When Mg2Cd4TeSSe4 (C2/m) is calculated with N12, the lowest q = 0 optical phonon frequency ν_opt (minus sign if imaginary) is -59.67 cm^-1.
When Sc2SSe2 (Immm) is calculated with HSE12, the computed E_g is 1.5 eV.
When TiNb3C2 (P3m1) is calculated with mBEEF, the D(E) averaged from about 0.2 eV below to about 0.2 eV above E_F is 0.657 states/eV per atom.
We ran PET-MAD-S 1.6 (machine-learned potential) on SrRuRhAs2 (I-4m2) and found that its mean atomic volume is 20 A^3/atom.